DFT results

Calculations on a single In adatom at an A step (with a square microfacet) of Re(0001) with transition-state theory on r2SCAN+rVV10 (remark: this method missed its lab check on barriers; only a scale, as the barrier is under 3 kT) yield a rate per path of hopping on the terrace (25 °C) of 5.6e+10 s⁻¹, a rate per path of hopping on the terrace (100 °C) of 1e+11 s⁻¹, a rate per path of hopping on the terrace (250 °C) of 2e+11 s⁻¹ and a rate per path of hopping on the terrace (400 °C) of 3e+11 s⁻¹.
Calculations on a single antimony adatom at the B-type step edge, with its triangular microfacet, on zinc (0001) with transition-state theory on r2SCAN+rVV10 (remark: this method missed its lab check on barriers; only a scale, as the barrier is under 3 kT) yield a rate per path of hopping on the terrace (25 °C) of 9.8e+10 s⁻¹, a rate per path of hopping on the terrace (100 °C) of 1.8e+11 s⁻¹, a rate per path of hopping on the terrace (250 °C) of 3.5e+11 s⁻¹ and a rate per path of hopping on the terrace (400 °C) of 5.2e+11 s⁻¹.